Computed values

Compound, Symmetry, System, Method, Result
Sn4Se3S, "Pmn2_1, orthorhombic", -, r2SCAN+rVV10, mean Bader basin volume (Sn) 24.3 Å³; mean Bader basin volume (Se) 30.5 Å³; mean Bader basin volume (S) 27.8 Å³
La2Y3Ag3, "Immm, orthorhombic", -, r2SCAN, unscreened plasma energy of free electrons 3.29 eV; least unscreened plasma energy over polarisations 2.68 eV; lowest plasmon 11.12 eV; plasmonic quality −ε1/ε2 at 633 nm 0.66; sunlight absorbed by an opaque piece 37 %; daylight through a 10 nm film 34 %
Y6RuRh5, "Cmmm, orthorhombic", 99Ru Mössbauer spectrum, r2SCAN, isomer shift against Ru metal (Ru) -0.20 mm/s; quadrupole coupling (Ru) 0.03 mm/s
Y2WO6, P2/c, -, GW (G0W0 from r2SCAN), calculated band gap 5.26 eV
Cr2Pt6B, Fm-3m, -, r2SCAN, interband ε2 (3 eV) 14; interband ε2 (5 eV) 8.2
V6FePt, "Amm2, orthorhombic", -, r2SCAN + spin-orbit coupling, magnetic anisotropy constant 0.40 MJ/m³; magnetic anisotropy energy 0.044 meV per magnetic atom; spin magnetisation 0.16 T
Y2NiIrSi4, Amm2, -, r2SCAN, bulk modulus 134 GPa
Pd5Te2, "C2/m, monoclinic", -, r2SCAN, states at the Fermi level per eV per atom of its element (Pd 4d) 0.39; states at the Fermi level per eV per atom of its element (Te 5s) 0.12; states at the Fermi level per eV per atom of its element (Te 5p) 0.54